Simulation summary

formula	symmetry	case	method	remark	work function [eV]	measured
B20 RuGe	P213	(001) surface, 7.2 Å film	GGA-PBE	-	4.6	-
intermetallic CrSn2	-	(0001)-oriented film, about 10 Å thick, with Mo for the outermost Cr	GGA-PBE	-	4.2	-
Ni2GeSi	Pmn21	(010) surface, 5.2 Å film	DFT-LDA	-	4.7	-
Hf2Pd	I4/mmm	(110) surface, 9.2 Å film	GGA-PBEsol	-	4.0	-
HfWN2	P-6m2	(11-20) surface, 5.8 Å film	r2SCAN meta-GGA	-	4.2	-
stumpflite (PtSb)	-	(11-20) face, 8.5 Å film	GGA-PBE	-	4.6	-
β-SbO2	C2/c	(001) surface, 11.7 Å film	GGA-PBEsol	-	6.4	-
Ge1 Si1 Ti2	-	(100)-oriented film, about 7 Å thick (on the ordered crystal's own axes), with Pt for the outermost Ti	GGA-PBEsol	-	5.0	-
tungsten germanide (WGe2)	I4/mmm	(001) face, 16.6 Å film	rVV10	-	4.7	-
NiClI	R3m	sheet, 3 layers	r2SCAN+rVV10	doubtful	4.5	-
VSe	-	(11-20) film, about 7 Å thick, with P for the outermost Se	GGA-PBE	-	4.8	-
intermetallic LaBi3	-	(111)-oriented film, about 9 Å thick	HSE06 hybrid DFT	doubtful: this k-mesh is coarse for a metal	3.8	-
Ge1 Pd2 Si1	Pmc21	(010) face, 12.6 Å film	GGA-PBE	-	4.3	-
intermetallic Ag3In	P-6m2	(11-20) face, 7.7 Å film	GGA-PBE	-	4.1	-
ZrTiSi4	Pmmn	(010) surface, 3.6 Å film	PBE+rVV10L	-	4.2	-
intermetallic Ag3Al	Pmmn	(100) face, 9.2 Å film	r2SCAN meta-GGA	-	4.6	-
C2 P1 Ta1	-	point defect Sb_P (4-fold site) in a sheet, 1 in 8	optB88-vdW	doubtful	5.6	-
indium gallium aluminum antimonide (InGa2Al2Sb5)	R3m	(11-20) face, 6.6 Å film	GGA-PBEsol	doubtful	4.7	-
WC-type VN	-	(11-20) face, 5.5 Å film	GGA-PBEsol	-	4.1	VN (Fm-3m): work function = 3.56 eV
MgCdZn2O4	Amm2	(010) surface, 3.9 Å film	HSE06 hybrid DFT	doubtful: the k-mesh, or the interpolation on it, may be too coarse	5.8	-
tungsten molybdenum rhenium sulfide (WMoReS6)	Cm	freestanding sheet, 1 layer	optB88-vdW	-	4.4	-
C1 Hf1 N1 Zr1	R3m	(11-20) face, 8.1 Å film	GGA-PBEsol	-	3.2	-
lithium silver germanide (LiAg2Ge)	-	(110)-oriented film, about 9 Å thick, with Pd for the outermost Ag	GGA-PBE	-	4.2	-
niobium tungsten telluride (NbWTe4)	Cm	freestanding sheet, 2 layers	GGA-PBE	-	4.9	-
intermetallic NbCo3	P63/mmc	(0001) face, 4.1 Å film	GGA-PBEsol	-	4.8	-
zirconium tungsten carbide (ZrWC2)	P-6m2	(11-20) face, 9.1 Å film	optB88-vdW	-	3.7	-
strontium silver silicide (SrAg2Si2)	I4/mmm	(100) face, 4.3 Å film	GGA-PBEsol	-	3.3	-
TiPdSi2	Pmn21	(100) surface, 7.8 Å film	GGA-PBE	-	4.7	-
titanium silicide (TiSi)	Cmmm	(010) face, 6.1 Å film	GGA-PBE	-	3.6	-
intermetallic Cu2Al3	C2/m	(010) face, 13.1 Å film	GGA-PBEsol	-	4.1	-
ZrV2CN2	P3m1	(11-20) surface, 9.1 Å film	GGA-PBEsol	-	3.5	-
intermetallic ZnAl2	P-3m1	(10-10) face, 12.1 Å film	r2SCAN+D4	-	4.3	-